First-principles data

Ti2La3Ge4N11 (space group P4)
functional: HSE06, on the structure from r²SCAN
HSE06 electronic dielectric constant: 5.68

Mo4P3Te2 (space group R3m)
functional: r²SCAN+D4
shear modulus G: 53 GPa
modulus of elasticity in tension: 131 GPa

BaGeO7Te2 (space group Ama2)
functional: r²SCAN+rVV10
V/N: 14.2 Å3/atom

Sc4AsS3 (space group I4/mmm)
functional: r²SCAN
shear modulus G: 61 GPa
modulus of elasticity in tension: 153 GPa

Ga4BeS7 (010) (space group Imm2)
functional: r²SCAN
γ_surf: 0.53 J/m²

Ga19Sb15P4 (space group R3), temperature: 300
functional: Boltzmann equation in PET-MAD, on a structure that the potential relaxed and DFT didn't
average phonon thermal conductivity at room temperature from Boltzmann transport with an ML potential: 14.08 W/(m·K)
highest principal lattice thermal conductivity at room temperature from the Peierls–Boltzmann equation with a machine-learned force field: 14.35 W/(m·K)
lowest principal lattice thermal conductivity (LTC) at room temperature from a phonon BTE calculation with a machine learning potential (MLP): 13.54 W/(m·K)
κ_L,max/κ_L,min at room temperature (MLIP, BTE): 1.06
mean lattice contribution to the thermal conductivity at room temperature with all elements monoisotopic (Boltzmann equation, machine-learnt potential): 14.22 W/(m·K)
mode-averaged relative phonon linewidth ⟨Γ/ω⟩ (MLFF + BTE, 300 K): 0.63 %

LiSiBS4 (space group I-4)
functional: r²SCAN
V/N: 17.9 Å3/atom

Sr3Hg3Sb4 (space group P21/m)
functional: r²SCAN
magnetic moment per atom: 0.00 μB/atom

Ru2GeTe (space group Pmc2_1)
functional: r²SCAN+rVV10
formation energy from the elements: -0.12 eV atom⁻¹

Nb3Mo2Ru2Ga2 (space group I4/mmm)
functional: PBEsol
magnetic moment per atom: 0.00 μB/atom

V2ThSrO8 (space group P2_1/c)
functional: r²SCAN+U
bulk modulus: 100 GPa

GaAuZn2Te4 (101) (space group I-42m)
functional: r²SCAN
γ_surf: 0.32 J/m²